Computed values

InAl3N3As (P3m1), neutral As vacancy, under +3% of biaxial strain in the (0001) plane (on the ordered crystal's own axes), 32-atom cell
functional: GGA-PBEsol
average outward displacement of the defect's nearest neighbors: -0.074 angstrom
maximum displacement of a host atom from its unrelaxed position: 0.477 angstrom

orthorhombic HfTa2Ge6 (C222), neutral Ta vacancy, 36 atoms/cell
functional: GGA-PBEsol
average outward displacement of the defect's nearest neighbors: -0.057 angstrom
maximum displacement of a host atom from its unrelaxed position: 0.133 angstrom